[GFN1-xTB (tight binding)] SnSiGe2 (space group P-4m2), -2.25% equibiaxial strain in (001): atomic volume = 24.8 Å3/atom
[DFT-PBEsol] Tb2MnCo3Si4 (space group C222): atomic volume = 14.3 Å3/atom
[PET-OMAD-S (machine-learned potential)] PtMo2W (space group P4/mmm): atomic volume = 15.2 Å3/atom
[DFT-PBEsol] Hg2Li2PSb (space group R3m), -1.5% [1-100] uniaxial strain: atomic volume = 21.3 Å3/atom
[DFT (r2SCAN)] TaRbF6 (space group Fm-3m), +3% [111] uniaxial strain: atomic volume = 26.3 Å3/atom
[DFT-PBEsol] Cr3Si-type AlMo3: atomic volume = 14.9 Å3/atom
[EAM (force field)] NiCu2Ta4 (space group Cmmm): atomic volume = 15.1 Å3/atom
[BEEF-vdW] AlBN2 (space group Pmn2_1): atomic volume = 8.2 Å3/atom
[r²SCAN+rVV10] BiFe2SbO8 (space group Immm) (remark: not the ground state): atomic volume = 11.5 Å3/atom
[hybrid DFT (HSE06)] MgRaPH (space group P3m1), +0.5% equibiaxial strain in (0001): atomic volume = 22.7 Å3/atom
[rVV10] LaHCl2 (space group R3m): atomic volume = 22.8 Å3/atom
[hybrid DFT (HSE06)] Ag2KCsO4 (space group C2): atomic volume = 23.5 Å3/atom
[DFT (r2SCAN)] ScLaSb (space group I4/mmm): atomic volume = 28.9 Å3/atom
[DFT-PBEsol] Ga3Al3P2As4 (space group P3m1): atomic volume = 21.9 Å3/atom
[hybrid DFT (HSE06)] Sn2Ge2SSe3 (space group R3m): atomic volume = 25.0 Å3/atom
[rVV10] hexagonal Sb2Te (space group P-3m1): atomic volume = 33.7 Å3/atom